Computed values

δ-Al3Ni2 in P-3m1, (11-20) surface, 6.0 Å film by r²SCAN → work function 4.76 eV
WAl(001) surface in Fd-3m, No. 227, 10.9 Å thick by r²SCAN → mean distance to the nearest neighbour 2.659 Å, distance between the film's outermost nuclei 9.416 Å, shortest distance between two atoms 2.620 Å
CuTa$_2$O$_6$(100) surface in Imm2, No. 44, 5.7 Å thick by r²SCAN → ionization energy 6.67 eV
Tl$_2$ReCl$_2$Br$_4$ in C2/m, No. 12 by HSEsol (remark: not the ground state) → magnetic moment 0.33 μB per atom
LaNi$_4$B in P6/mmm, No. 191 by r²SCAN → density of states within about 0.4 eV of the Fermi level 0.548 states/eV per atom
WMoRu$_5$Co in Amm2, No. 38, neutral tungsten on the molybdenum site, vs. pure elements, 32 atoms/cell by PET-OMat-S (machine-learned potential) → formation energy -0.05 eV
Sn$_2$Te$_5$(100) surface in C2/m, No. 12, 5.8 Å thick by TM → ionization energy 4.66 eV
LaYPt$_2$ in Amm2, No. 38 by PBEsol → density of states within about 0.4 eV of the Fermi level 0.656 states/eV per atom
Pb$_5$S$_3$Se$_2$ in I4/mmm, No. 139 by PBEsol → elastic constant C44 18.68 GPa, Poisson's ratio (Hill average) 0.266, longitudinal speed of sound in a polycrystal 3.528 km/s, transverse speed of sound in a polycrystal 1.992 km/s, elastic Debye temperature 220.4 K
Hf$_5$MnFe$_4$ in P4/mmm, No. 123 by PBEsol → lattice constant a 3.101 Å, lattice constant c 15.53 Å, density 13.02 g/cm³, mean distance to the nearest neighbour 2.675 Å, shortest distance between two atoms 2.662 Å
Hf$_3$S$_2$Se$_2$Te$_2$ in C2, No. 5, neutral hafnium-site vacancy (site 1 of 3), supercell of 27 atoms by r²SCAN+D3(BJ) (remark: doubtful: the cell, or its vacuum, may be too small for this result) → mean outward shift of the defect site's first shell of neighbours 0.087 Å, largest shift of a host atom 0.476 Å
LaY3Zr4O14 in R-3m by PBEsol → volume 13.2 Å³ per atom
BaSr$_2$Lu$_4$O$_9$ in R32, No. 155 by SevenNet-l3i5 (machine-learned potential) → volume 15.8 Å³ per atom
Mg2RuCoSb2 in C2/c, neutral Co vacancy, 24-atom cell, from the pure elements by r²SCAN (remark: doubtful: it includes the strain energy of another functional's geometry) → formation energy 0.07 eV
MgPbS$_2$(11-20) surface in R-3m, No. 166, 9.7 Å thick by r²SCAN → electron affinity 3.40 eV
LaPdAs in Cmcm, No. 63 by vdW-DF (remark: doubtful: the average over energy may be far from the value at the Fermi level itself, and can even change the other way) → density of states within about 0.4 eV of the Fermi level 0.481 states/eV per atom
PtNi$_3$CuAl$_3$ in P4mm, No. 99, substitutional silver on the platinum site, 1/4 substitution by PBEsol → substitution energy 1.23 eV
SrSiV$_2$O$_8$ in P-3, No. 147, neutral interstitial copper atom, supercell of 36 atoms by HSE06 → theoretical widest gap near the Fermi level 2.422 eV, theoretical gap between filled and empty levels 0.057 eV, net spin moment of the cell 1 μB, largest spin moment on one atom 0.360 μB
LiRuO$_3$(001) surface in Pnma, No. 62, 10.0 Å thick by r²SCAN → surface energy 1.04 J/m²
TiNb$_2$Al$_9$ in Fmmm, No. 69 by OFR2 → density of states within about 0.4 eV of the Fermi level 0.286 states/eV per atom
GeSeS in Pc, No. 7 by TM → theoretical band gap 1.74 eV
CaAl$_2$O$_4$ in P2$_1$/m, No. 11 by vdW-DF2 → theoretical widest gap near the Fermi level 5.153 eV, theoretical gap between filled and empty levels 5.153 eV
InGaPSb in Cm, No. 8, substitutional aluminum on the indium site (next to 1 P and 3 Sb), 1/9 substitution by r²SCAN → substitution energy -0.44 eV
LaNiSiN in P4/nmm, No. 129 by HSE06 → density of states within about 0.4 eV of the Fermi level 0.345 states/eV per atom
Sc3Ni2In4 in P-6, Ga substituting for In (11-fold site), 1 in 12 by r²SCAN → substitution energy -0.31 eV
RuPdPtO$_6$ in P312, No. 149 by optB88-vdW → theoretical band gap 0.00 eV
Cr3Si-type Mo$_3$Pt by MACE-MPA-0 (machine-learned potential) → formation energy -0.13 eV per atom
AuNiSb in F-43m, neutral Au vacancy, 24-atom cell by HSE06 → density of states within about 0.4 eV of the Fermi level 0.438 states/eV per atom
Sc2Te3 in R-3c by r²SCAN → formation energy -1.42 eV per atom
YHBrI in P-6m2, No. 187, neutral yttrium-site vacancy (site 1 of 2), supercell of 32 atoms by rev-vdW-DF2 (remark: doubtful: the moment doesn't fit the electron count, so bands are partly filled on this k-mesh) → theoretical widest gap near the Fermi level 2.822 eV, theoretical gap between filled and empty levels 0.000 eV
Sr$_2$ZnGeN in P2$_1$/m, No. 11 by WC (remark: doubtful: it includes the strain energy of another functional's geometry) → formation energy -0.59 eV per atom
Nb2Cu in P4/nmm by N12 → density of states within about 0.2 eV of the Fermi level 0.772 states/eV per atom